fluorite SiO2
functional: rSCAN
remark: doubtful: it includes the strain energy of another functional's geometry
energy relative to the Pna21 phase: 1286 meV atom⁻¹

chalcopyrite MgSiN2
functional: DFT (PBEsol)
energy relative to the Pna21 phase: 28.47 meV atom⁻¹